First-principles data

bare (001) surface of C54-TiSi₂, S atom (bonded to 2 Si and Ti of the surface) of reacted SF4 (split into S (on Si and Ti), 3 × F (on Ti) and F (on Si and Ti)), coverage 0.64 per nm² | PBEsol ΔSCF on r2SCAN+rVV10 geometries (remark: not checked against measurements; the thin slab distorts; the surface is metastable, as it has a lower form; other products may be lower) | shift in S 2p3/2 core ionisation energy (binding energy plus adsorbate-free surface work function) relative to sulfur attached to 4 F in SF₄ gas: -10.98 eV